When SiCl₂(CH₃)₂ on the (110) surface of tungsten is calculated with rev-vdW-DF2 (remark: this method missed its lab check), the adsorption energy (negative if bound) is -0.69 eV and the formation energy (against CH4(g), SiH4(g), HCl(g) and H2(g)) is -2.13 eV.

We ran r2SCAN+rVV10 on NH₂ adsorbed at the a-HfO₂ surface with an F density of 6.7 per nm² (adsorbed without dissociation, 0.84/nm²) (remark: not checked against measurements; one small patch, and a learned potential made the glass; the surface is metastable, as it has a lower form; a bond of the surface opens) and found that its adsorption energy (negative if bound) is -1.36 eV.

When AlCl on the (0001) surface of ruthenium is calculated with rev-vdW-DF2 (remark: this method missed its lab check), the adsorption energy (negative if bound) is -3.06 eV and the formation energy (against Al(s), HCl(g) and H2(g)) is -2.67 eV.

We ran vdW-DF2 on AlCl on an otherwise clean Cu(111) surface (adsorbed without dissociation, 1.14/nm²) (remark: the same calculation in r2SCAN+rVV10 missed its lab check) and found that its adsorption energy (negative if bound) is -1.37 eV.

We ran RPBE-D3//r2SCAN+rVV10 on Ta(NtBu)(NEt2)3 adsorbed on β-Si3N4(0001) with 6.0 OH and 6.0 NH per nm² (adsorbed without dissociation, 0.67/nm²) (remark: not checked against measurements; the surface is metastable, as it has a lower form; at best metastable, as a reacted form is lower in r2SCAN+rVV10) and found that its adsorption energy (negative if bound) is -1.11 eV.

When Al(N(CH₃)₂)I2 adsorbed on the aluminum-terminated (110) surface of γ-phase TiAl is calculated with RPBE//rev-vdW-DF2 (remark: the same calculation in rev-vdW-DF2 missed its lab check; some starts fell apart, so it may be short-lived), the adsorption energy (negative if bound) is -1.34 eV and the formation energy (against Al(s), CH4(g), NH3(g), HI(g) and H2(g)) is -1.15 eV.

We ran vdW-DF2 on acetone adsorbed on TiN(111), with a full layer of O in the places of the next N (adsorbed without dissociation, 1.08/nm²) (remark: not checked against measurements; an idealized termination; a bond of the surface opens) and found that its adsorption energy (negative if bound) is -1.27 eV.

When AlH(CH₃)Cl on the Al-terminated (110) surface of Al₃Ta is calculated with r2SCAN+rVV10//rev-vdW-DF2 (remark: the same calculation in rev-vdW-DF2 missed its lab check), the adsorption energy (negative if bound) is -2.21 eV and the formation energy (against Al(s), CH4(g), HCl(g) and H2(g)) is -2.16 eV.

When N₂ on Si-terminated tetragonal MoSi₂(112) at an initial Si adatom coverage of 16.9 × 10¹⁴ cm⁻² (1.24 nm² of surface per periodic cell) is calculated with RPBE//rev-vdW-DF2 (remark: the same calculation in rev-vdW-DF2 missed its lab check on clean surfaces; the surface itself rearranges; the layer rearranges into a lower form than its reference; the layer has a lower arrangement that the search missed), the adsorption energy (negative if bound) is 0.07 eV and the change in adsorption energy from the clean surface (positive if weaker) is 0.01 eV.

When atomic F adsorbed on Mo(321) precovered with 5.4 F per nm² (1.11 nm² cell) is calculated with RPBE//rev-vdW-DF2 (remark: the same calculation in rev-vdW-DF2 missed its lab check on clean surfaces), the adsorption energy (negative if bound) is -4.50 eV and the change in adsorption energy from the clean surface (positive if weaker) is 0.86 eV.

When CH₃C(CH₂)OH on the (111) surface of nickel is calculated with rev-vdW-DF2 (remark: this method missed its lab check), the adsorption energy (negative if bound) is -1.12 eV and the formation energy (against CH4(g), H2O(g) and H2(g)) is 2.23 eV.

When 1,3-dimethylimidazol-2-ylidene adsorbed on Si(100)-(2×1), with one H on each dimer atom (adsorbed without dissociation, 0.85/nm²) is calculated with rev-vdW-DF2//r2SCAN+rVV10 (remark: not checked against measurements), the adsorption energy (negative if bound) is -0.39 eV.

When F adatom on the Ir(211) surface with an initial B areal density of 16.4 nm⁻² (1.09 nm² of surface per periodic cell) is calculated with rev-vdW-DF2 (remark: this method missed its lab check on clean surfaces), the adsorption energy (negative if bound) is -5.55 eV and the change in adsorption energy from the clean surface (positive if weaker) is -1.30 eV.

When atomic O adsorbed on amorphous SiO2 with 4.1 Si-CH3 per nm² (surface coverage 0.69 /nm²) is calculated with HSE06-D3//r2SCAN+rVV10 (remark: not checked against measurements; one small patch, and a learned potential made the glass; at best metastable, as a reacted form is lower in r2SCAN+rVV10; a bond of the surface opens), the adsorption energy (negative if bound) is -1.53 eV and the adsorption energy (against half a free O2 molecule) is 1.18 eV.

We ran r2SCAN+rVV10//rev-vdW-DF2 on AlFI₂ on the Al/Rh-terminated (110) surface of RhAl (remark: the same calculation in rev-vdW-DF2 missed its lab check; a bond is so stretched that an adsorbate may be little more than its pieces; some starts fell apart, so it may be short-lived) and found that its adsorption energy (negative if bound) is -3.48 eV and its formation energy (against Al(s), HF(g), HI(g) and H2(g)) is -6.63 eV.

When SiH₂Cl₂ on a NiSi(010) surface terminated by both Ni and Si atoms (indexed with b < a < c) is calculated with RPBE//rev-vdW-DF2 (remark: the same calculation in rev-vdW-DF2 missed its lab check), the adsorption energy (negative if bound) is -0.13 eV and the formation energy (against HCl(g), SiH4(g) and H2(g)) is -1.55 eV.